formula & symmetry & case & functional & remark & relative energy vs. the R3m ordering with 20% heteroatomic pairs [meV atom⁻¹] \\
\hline
rhombohedral ordered Mg$_{0.25}$Cd$_{0.25}$Hg$_{0.5}$Se & No. 160 & R3m chemical order, 40% hetero-pairs & r²SCAN & - & 0.821 \\
Mg2HgZnS4 & R3m & R3m order with 30% unlike pairs & HSE06 & - & -0.090 \\
Hf2Nb2WC5 & R3m & R3m order with 30% unlike pairs & PET-OMAD-S (machine-learned potential) & - & -13.02 \\
rhombohedral Al$_5$N$_2$PAs$_2$ & No. 160 & R3m chemical order, 10% hetero-pairs & MACE-MPA-0 (machine-learned potential) & - & -6.909 \\
rhombohedral ordered PbS$_{0.25}$Se$_{0.5}$Te$_{0.25}$ & No. 160 & R3m chemical order, 10% hetero-pairs & GAM & doubtful: it includes the strain energy of another functional's geometry & 0.094 \\
rhombohedral ordered WS$_{1.5}$Se$_{0.5}$ & No. 160 & R3m chemical order, 5% hetero-pairs & r2SCAN+D3(BJ)-ATM & - & 0.055 \\
GaAl2B2Sb5 & R3m & R3m order with 30% unlike pairs & r²SCAN & - & 2.856 \\
rhombohedral MgCd$_2$Sn$_2$Se$_5$ & No. 166 & R$\bar{3}$m chemical order, 40% hetero-pairs & PET-OMAD-S (machine-learned potential) & - & -0.352 \\
rhombohedral ordered Cd$_{0.4}$Hg$_{0.2}$Zn$_{0.4}$Te & No. 160 & R3m chemical order, 10% hetero-pairs & r²SCAN & - & -0.267 \\